| compound | space group | system | method | remark | result |
|---|---|---|---|---|---|
| InP | - | indium-site beryllium next to hydrogen at an interstitial site, defect charge of 0 | r²SCAN | - | average Bader charge of 3 P atoms 2.5 Å from the defect center (lower-valued of 2 types at that distance) -1.13 e; Bader charge on a single P atom at 2.5 Å from the defect centre, the higher of 2 distinct values there -0.09 e; average Bader charge of 3 In atoms 4.0 Å from the defect center 0.82 e; average Bader charge of 4 In atoms 4.1 Å from the defect center 0.83 e; average Bader charge of 3 In atoms 4.5 Å from the defect center 0.81 e |
| low-cristobalite SiO2 (101) facet terminated by single silanols at 4.9/nm² | - | P atom (in a molecule with no bond to the surface; bonded to 4 O) of intact adsorbed PO(OMe)3, coverage 0.61 × 10¹⁴ cm⁻² | r2SCAN on r2SCAN+rVV10 geometries | - | Bader effective charge of phosphorus in the ground state 3.74 e; net Bader charge of the core-ionized phosphorus atom, core-hole charge included 3.52 e; screening electrons gained by the adsorbate with the core hole (Bader count, which overstates charge transfer) 0.07 |
| zinc-blende GaP | F-43m | S on P's site next to interstitial H, charge 0, atom: P with 4 Ga at 2.33 to 2.37 Å, 2.8 Å from the defect | r²SCAN | - | ground-state partial charge on phosphorus from Bader analysis -0.79 e; Δq_Bader(P) relative to the pristine bulk 0.01 e |
| uncovered (0001) face of cobalt | - | P atom (bonded to 3 H, and to 2 Co of the surface) of intact adsorbed PH3, coverage 1.19 × 10¹⁴ cm⁻² | r2SCAN on r2SCAN+rVV10 geometries | at best metastable, as a reacted form is lower | Bader effective charge of phosphorus in the ground state 1.04 e; net Bader charge of the core-ionized phosphorus atom, core-hole charge included 0.02 e; screening electrons gained by the adsorbate with the core hole (Bader count, which overstates charge transfer) 0.92 |